Calculated properties

Q: What does r²SCAN+D3(BJ) give for ordered In0.5Al0.5Sb0.25P0.25As0.5 (space group P1) (P1 chemical order, 56% hetero-pairs) (remark: doubtful: it includes the strain energy of another functional's geometry)?
A: The energy relative to the Pm order is 2.724 meV/atom.

Q: What does rVV10 give for Sn4SSe3 (space group Cm) (remark: doubtful: the k-mesh, or the interpolation on it, may be too coarse)?
A: The energy relative to the Pm order is 0.344 meV/atom.

Task: estimate the DFT-PBEsol result for ordered In0.75Ga0.25P0.75As0.25 (space group Imm2) (Imm2 chemical order, 50% hetero-pairs) (remark: doubtful: it includes the strain energy of another functional's geometry).
Answer: energy relative to the Pm order -5.126 meV/atom

Task: estimate the PBE+D3(BJ) result for Ta2SSe3 (space group R3m).
Answer: energy relative to the Pm order -0.431 meV/atom

Q: What does DFT-PBE give for ordered Cd0.25Mg0.25Hg0.5S0.25Te0.75 (space group Amm2)?
A: The energy relative to the Pm order is -1.009 meV/atom.

Q: What does DFT-PBEsol give for ordered Mg0.25Cd0.75Te (space group Cc)?
A: The energy relative to the Pm order is -0.094 meV/atom.

Q: What does BLYP give for ordered CdS0.5Se0.5 (space group Cm)?
A: The energy relative to the Pm order is 2.795 meV/atom.

Q: What does DFT-PBEsol give for ordered Sc0.5Al0.5BN2 (space group P1) (P1 chemical order, 67% hetero-pairs) (remark: doubtful: the cells may differ in a second way, such as a distortion that only some of them made, so their differences needn't come from the stated change)?
A: The energy relative to the Pm order is -218.3 meV/atom.

Task: estimate the DFT-PBEsol result for MgCdZn2O4 (space group Amm2).
Answer: energy relative to the Pm order -1.913 meV/atom

Task: estimate the PBE0 result for Ga4Sb3Bi (space group Cc) (remark: doubtful: it includes the strain energy of another functional's geometry).
Answer: energy relative to the Pm order -3.896 meV/atom

Q: What does DFT (LDA) give for RuRhAl2 (space group P2/m) (ordered variant in P2/m) (remark: doubtful: it includes the strain energy of another functional's geometry)?
A: The energy relative to the Pm order is 3.731 meV/atom.

Q: What does DFT-PBE give for ScInGaAlN4 (space group P1) (P1 order with 56% unlike pairs)?
A: The energy relative to the Pm order is -1.314 meV/atom.

Q: What does DFT (r2SCAN) give for ordered PbS0.375Se0.625 (space group P2/m)?
A: The energy relative to the Pm order is -1.833 meV/atom.

Q: What does RPBE give for ordered Hf0.25Ti0.75Si (space group Pmc21) (remark: doubtful: it includes the strain energy of another functional's geometry)?
A: The energy relative to the Pm order is 6.522 meV/atom.

Task: estimate the PET-OMat-S (machine-learned potential) result for ordered GeS0.5Se0.5 (space group Pmn21) (remark: doubtful: it includes the strain energy of another functional's geometry).
Answer: energy relative to the Pm order 1.352 meV/atom

Task: estimate the DFT-PBEsol result for GaAl3N4 (space group Cc).
Answer: energy relative to the Pm order -0.423 meV/atom